First-principles data

Within HSE06-D3//r2SCAN+rVV10, C2H6 adsorbate on a dried a-SiO2 slab with strained, exposed Si and 1.4 free OH groups/nm² (associative (non-dissociative) adsorption at 0.69 nm⁻²) (remark: the same calculation in r2SCAN+rVV10 missed its lab check; one small patch, and a learned potential made the glass; the surface is metastable, as it has a lower form) is found to have an adsorption energy (negative if bound) of -0.37 eV.